First-principles data

According to r²SCAN on r²SCAN+rVV10 geometries, an N atom (in C10H26MoN3O; bonded to 2 C and Mo) of the adsorbed product of the step O-Mo(NtBu)2(NMe2)* + H2O → O-Mo(NtBu)(NHtBu)(NMe2)(OH)* (earlier: Mo(NtBu)2(NMe2)2 binds at O-H and loses NMe2 as HNMe2) on (101)-oriented α-cristobalite SiO₂ with a single-silanol surface concentration of 4.9 × 10¹⁴ cm⁻² (adsorbate coverage of 0.61 per nm²) (remark: the product may have lower forms) has a Bader charge of N (ground state) of -1.18 e, a Bader charge of N (with the core hole, counting its charge) of -1.14 e and an adsorbate's gain of Bader electrons with the core hole (which overstates the charge transfer) of 0.14.